At the PBE0-D3(BJ)//ωB97X-D3(BJ) level, gaseous Fe(CO)3(OH2) (name: aquatricarbonyliron) (remark: not checked against measurements; the double hybrid and the other functionals disagree; a ground state's spin is unsure) shows an AEA to a weakly bound anionic complex of fragments of 1.14 eV and a vertical photodetachment energy of the anion (loosely associated fragments) of 2.51 eV. According to r2SCAN with HSE06 band edges, carbon on the oxygen site in rutile GeO2 (remark: a further charge may be stable) has a most positive stable charge state of 0.00 e and a lowest thermodynamically stable charge state of -1 e. At the rev-vdW-DF2 level, an ordered monolayer of the alkyne C6H10 (R-C≡CH → RCC* + ½ H2, R = butyl) on (110) face of bare molybdenum (4.09 molecules per nm², 2 per cell) (remark: this kind of calculation missed its lab check; such tilts were far too large) shows an average cant angle of the tails, measured from the surface normal of 41 degrees. At the r2SCAN ΔSCF level, the metal atom (of those within 4 Å) whose 1s level changes most at an O vacancy (charge +2) in amorphous indium gallium zinc oxide with an atomic ratio of In:Ga:Zn = 3:1:2 (remark: not checked against measurements; a learned potential made the glass; without the cell's charged background, about 0.2 eV higher per unit of positive charge; some sites include a lasting rearrangement of the glass) shows a Zn 2p XPS binding-energy shift from the element's average in the defect-free film (lowest of 9 sites occupied by Zn) of 0.39 eV, a highest zinc 2p binding-energy shift among the 9 sites occupied by zinc, with that element's mean in the defect-free film taken as zero of 0.95 eV, a ΔEB(Zn 2p) relative to the Zn average in the defect-free film (mean of the 5 sites coordinated to 3 O) of 0.70 eV and a ΔEB(Zn 2p) relative to the Zn average in the defect-free film (mean of the 4 sites coordinated to 4 O) of 0.47 eV. At the LDA level, w-Al0.67Sc0.33N:Gd with Gd at 4.17% of cation sites (stress-free, one quasi-random Al30Sc16Gd2N48 cell) (remark: the same calculation in r2SCAN+rVV10 missed its lab check) shows a squared thickness-mode coupling factor k_t² of 27.2 %. At the binary-encounter-Bethe (BEB) theory on Hartree-Fock orbitals with an ωB97M-V threshold level, gaseous Ge(OEt)2 (name: diethoxogermanium) (remark: not checked against measurements) shows a total electron-impact ionization cross section at 70 eV of 16.5 Å², a total electron-impact ionization cross section at 100 eV of 16.3 Å², a total electron-impact ionization cross section at 200 eV of 13.2 Å², a total electron-impact ionization cross section at 500 eV of 7.82 Å² and a total electron-impact ionization cross section at 1000 eV of 4.76 Å². According to harmonic transition-state theory on r2SCAN+rVV10//rev-vdW-DF2, O2(ads) → 2 O(ads) on Rh(211) (remark: the same calculation in rev-vdW-DF2 missed its lab check on barriers; it probably has a faster way to split; the slab's lower magnetic state isn't used) has a decadic logarithm of the forward rate coefficient in s⁻¹ at 200 °C of 9.7, a decadic logarithm of the forward rate coefficient in s⁻¹ at 300 °C of 10.3, a decadic logarithm of the forward rate coefficient in s⁻¹ at 400 °C of 10.7, a log10 kb (s⁻¹ per site, unit coverages) at 300 °C of -12.5 and a log10 of the reactive sticking probability at 300 °C of 0.0. According to LDA, anatase-phase TiO2 with 2 Al substituted for Ti and 1 O atom removed in a cell of 16 formula units (lowest arrangement found, stress-free, space group P2/m, the ideal anatase cell's axes a ≤ b, single domain at 0 K and fixed strain) (remark: the same calculation in r2SCAN+rVV10 missed its lab check; its symmetry isn't settled) has an average total (electronic + ionic) dielectric constant of 33.9, a static relative permittivity along the a axis of 33.7, a static dielectric constant along b of 45.9 and a c-axis static κ of 22.1. According to r2SCAN+rVV10, the band of the antisymmetric deformation of CH3 bonded to C (2 modes per cell) at the reacting site after the step O-H* + Si(nPr)(OMe)3 → O-Si(nPr)(OMe)2* + MeOH on amorphous SiO2 with 4.1 OH/nm² (1.5 nm² cell) (remark: such values missed their lab check in r2SCAN+rVV10; one small patch, and a learned potential made the glass; the product may have lower forms) has a lowest harmonic normal-mode frequency within the band of 1489 cm-1 and a max. harmonic freq. in the band of 1493 cm-1. At the r2SCAN+rVV10 level, a surface Si atom (bonded to F and 2 Si, and to O of the adsorbate; 1.4 Å below the adsorbate-free surface's top heavy atom; one of 2 alike) beside reacted N2O (split into N2 (with no bond to the surface) and O (on Si)) on F–Si(100)(2×1) with one Si–F bond per dimer atom (coverage 0.85 per nm²) (remark: other products may be lower) shows an interatomic distance between bonded Si and F atoms of 1.59 Å, a Si–Si bond length of 2.35 Å and a Si(surface)-O(adsorbate) bond distance of 1.64 Å. At the r2SCAN+rVV10 level, the reaction H(g) → H(surface) on H adsorbed on clean W(110), coverage 21.2 nm⁻² (0.85 nm² cell) (remark: this method missed its lab check) shows a mean ΔE_rxn from zero up to this coverage of -2.95 eV. According to r2SCAN on PBEsol geometries, amorphous RuAl (melt-quenched) (remark: one sample is partly crystalline; a learned potential made the glass) has a DOS at EF of 0.62 states/(eV atom) and an energy above the Pm-3m crystal of 0.360 eV/atom. According to r2SCAN+rVV10, an O atom (bonded to C and Al, and to Hf of the surface) of intact adsorbed AlMe2(OiPr) on hydroxylated monoclinic HfO2(-111) surface (2.3 terminal OH/nm², 2.3 bridging OH/nm²) (coverage 0.76 per nm²) has an interatomic distance between bonded O and C atoms of 1.46 Å, an interatomic distance between bonded O and Al atoms of 1.88 Å, an oxygen–hafnium bond distance to the surface of 2.15 Å and a height above the topmost non-hydrogen atom of the adsorbate-free surface of 0.5 Å. At the PBE0-D3(BJ) level, the gas-phase reaction GeMe3(NH2) → GeMe2(NH2) + Me shows a bond dissociation enthalpy at 298 K of 316.2 kJ/mol and a ΔS_rxn at 298 K and 1 bar of 158 J/(mol K). At the rev-vdW-DF2//r2SCAN+rVV10 level, the reaction [C4H7O2]* + MoCl5 → Cl* + [C4H7O2]MoCl4 at a full inhibitor layer of butanoic acid (bound by nPrCOOH + NH2* → C4H7O2* + NH3; 4.3 per nm²), less one molecule per cell, on a-Si3N4 with 4.3 NH2/nm² and 4.3 NH/nm² (1.16 nm² cell) (remark: not checked against measurements; an unconfirmed saddle; its edge-sharing tetrahedra may be unusually reactive; one patch of a glass that a learned potential made; the slab has a lower form) shows a transition-state energy relative to the separated reactants of 1.25 eV and an activation energy Ea referenced to the adsorbed state of 2.09 eV. At the r2SCAN+rVV10 level, Pca2₁ HfO2 with 6.25% Ce on the cation sites ((001) film at +2% biaxial strain, one quasi-random Hf30Ce2O64 cell, uniform polarization reversal with oxygen crossing the cation planes, through Pbcm) shows an average displacement of the anions with respect to the cations of 0.736 Å and a Z* of an anion averaged over its travel of -2.11 e.